Calculated properties

Compound, Space group, Case, Theory, Result
Heusler Ni2ZnGe, -, (110) face, "PET-MAD, on a structure that it relaxed and DFT didn't", "adsorption energy of H by a learned potential, which relaxed the structure -0.55 eV; adsorption energy of CH3 by a learned potential, which relaxed the structure 0.74 eV; adsorption energy of H less that of CH3 by a learned potential, which relaxed the structure -1.29 eV"
Ni2BiSb, P-6m2, (10-10) surface, "PET-MAD, on a structure that it relaxed and DFT didn't", "adsorption energy of H by a learned potential, which relaxed the structure -0.48 eV; adsorption energy of CH3 by a learned potential, which relaxed the structure 0.52 eV; adsorption energy of H less that of CH3 by a learned potential, which relaxed the structure -1.00 eV"
Mg3Cu5As4, P4mm, (001) face, "learned potential, on a structure that it relaxed and DFT didn't", "adsorption energy of H by a learned potential, which relaxed the structure 0.52 eV; adsorption energy of CH3 by a learned potential, which relaxed the structure 1.28 eV; adsorption energy of H less that of CH3 by a learned potential, which relaxed the structure -0.77 eV"
Ti5Te2S2, C2/m, (10-1) face, "learned potential, on a structure that it relaxed and DFT didn't", "adsorption energy of H by a learned potential, which relaxed the structure 0.11 eV; adsorption energy of S by a learned potential, which relaxed the structure -1.36 eV; adsorption energy of H less that of S by a learned potential, which relaxed the structure 1.47 eV"
Cu3Au-type Pt3Sn, -, (111) face, "PET-MAD, on a structure that it relaxed and DFT didn't", "adsorption energy of H by a learned potential, which relaxed the structure -0.46 eV; adsorption energy of S by a learned potential, which relaxed the structure -1.21 eV; adsorption energy of H less that of S by a learned potential, which relaxed the structure 0.75 eV"